DFT results

monoclinic Ga<sub>5</sub>AlN<sub>3</sub>Sb<sub>3</sub> (space group Cm, no. 8), (010) facet, 11.1 Å film by r²SCAN+D3(BJ)+SOC => conduction band minimum below the vacuum level 3.9 eV
trigonal CsPbBiCl<sub>6</sub> (cesium lead bismuth chloride) (space group P312, no. 149), (11-20) facet, 3.7 Å film by r2SCAN => conduction band minimum below the vacuum level 3.5 eV
monoclinic TlCdFBr<sub>2</sub> (space group P2<sub>1</sub>/m, no. 11), 2D sheet, 2 layers by LDA => conduction band minimum below the vacuum level 3.3 eV
SrSeO3 (space group P21/m), (100) surface, 16.9 Å film by LDA => conduction band minimum below the vacuum level 1.6 eV
tetragonal GaAl<sub>2</sub>P<sub>2</sub>Sb (space group I-4m2, no. 119), (100) facet, 4.0 Å film by r²SCAN+SOC => conduction band minimum below the vacuum level 3.5 eV
cubic Cs<sub>2</sub>NaScH<sub>6</sub> (cesium sodium scandium hydride) (space group Fm-3m, no. 225), (110) facet, 12.5 Å film by r2SCAN => conduction band minimum below the vacuum level 2.1 eV
Cs2SnBrI3 (space group Immm), (100) surface, 14.4 Å film by HSE06 => conduction band minimum below the vacuum level 3.1 eV
trigonal MgBe<sub>2</sub>P<sub>2</sub> (magnesium beryllium phosphide) (space group P-3m1, no. 164), (11-20) facet, 7.3 Å film by LAK => conduction band minimum below the vacuum level 3.5 eV